First-principles data

β-phase Si3N4(0001) covered by 6.0 OH and 6.0 NH per nm², tetrakis(tert-butoxo)hafnium adsorbed, 1.50 nm² surface unit cell by r²SCAN+rVV10 (remark: not checked against measurements; the slab has a lower form) → adsorption energy for molecular (undissociated) adsorption, negative if favorable -1.08 eV
amorphous In-Ga oxide (In:Ga = 1:5), O atom (bonded to 3 Ga; 1.78 Å from the defect) at interstitial H (charge +1; as a hydroxyl; nearest metals Ga at 2.3 Å, Ga at 2.6 Å, Ga at 2.6 Å, Ga at 2.7 Å and Ga at 2.9 Å) by DFT (r2SCAN) (remark: not checked against measurements; a learned potential made the glass; without the cell's charged background, about 0.2 eV higher per unit of positive charge; with the core hole its sign may differ) → O 1s XPS binding energy shift (initial-state approximation) referenced to the mean of all O sites in the defect-free film 0.00 eV, initial-state chemical shift of the O 1s XPS binding energy from the same atom's defect-free value 0.36 eV
W (110), bare, reaction [C5H7O2]* + Mo(NMe2)4 → NMe2* + [C5H7O2]Mo(NMe2)3* (Mo(NMe2)4 = tetrakis(dimethylamido)molybdenum) at a full inhibitor layer of acetylacetone (enol) (bound by Hacac → C5H7O2* + ½ H2; 2.7 per nm²), less one molecule per cell,, 1.48 nm² surface unit cell by rev-vdW-DF2//r²SCAN+rVV10 (remark: not checked against measurements) → ΔE_rxn (separated reactants → adsorbed products) -0.34 eV
Si/Pt(111) adlayer system with atomic Si, 1.29 nm² surface supercell by r²SCAN+rVV10//rev-vdW-DF2 (remark: the surface itself rearranges) → mean energy of formation per adsorbate from SiH4(g) and H2(g) at 11.7 per nm² -1.07 eV, mean energy of formation per adsorbate from SiH4(g) and H2(g) at 14.8 per nm² -0.90 eV
bixbyite indium oxide (Ia-3, cubic), Ge-on-In substitution paired with an interstitial F atom (Ge_In–F_i), charge +1, spin 1/2, on the In site with 6 O at a mean 2.18 Å, about C1 symmetry, nucleus: Ge with 6 O at 1.86 to 2.00 Å, part of the defect, 1.89 Å from the atom with the most spin by DD-PBE0 on HSE06 geometries (remark: a lower, rearranged state exists; the isotropic part lacks core polarization) → isotropic component of the germanium-73 hyperfine tensor 14.8 MHz, ⁷³Ge dipolar hyperfine constant T (A∥ = a_iso + 2T) 0.41 MHz
IGZO (InGaZnO4) (P2/m, monoclinic), Hg-on-Ga substitution (Hg_Ga), ordered cations, spin moment of 1 μB in the 0 charge state and 0 μB in the -1 charge state by DFT (r2SCAN) (remark: this method missed its lab check) → ε(1−/0) − Ev 0.57 eV, Ec − ε(1−/0) 1.22 eV
Mo(NMe2)4 adsorbed on hydroxylated monoclinic HfO2(-111), with 2.3 terminal OH and 2.3 bridging OH per nm², coverage 0.76 × 10¹⁴ cm⁻², molecular state by HSE06-D3//r²SCAN+rVV10 (remark: not checked against measurements; not fully relaxed) → adsorption energy, negative when adsorption is favourable -1.78 eV
isolated neutral S–Os atom pair, lowest state found, φ defined by V(r) = (Z_1Z_2e²/4πε_0r)φ(r) by scalar-relativistic r²SCAN (remark: not checked against measurements) → φ(r = 0.3 Å) 0.122, φ(r = 0.35 Å) 0.0955, φ(r = 0.4 Å) 0.0756, φ(r = 0.45 Å) 0.0600, φ(r = 0.5 Å) 0.0480, φ(r = 0.6 Å) 0.0317